Calculated properties

* LaCuSnS₃ in Pnma, orthorhombic: r2SCAN normalized first moment of the occupied Sn 5s projected density of states about the VBM -5.53 eV, number of electrons in occupied 5p states per Sn atom 1.6, number of electrons in occupied 3p states per S atom 4.7, normalized first moment of the occupied S 3p projected density of states about the VBM -3.20 eV
* skutterudite Rh₂Ge₃S₃: r2SCAN normalized first moment of the occupied S 3p projected density of states about the VBM -4.46 eV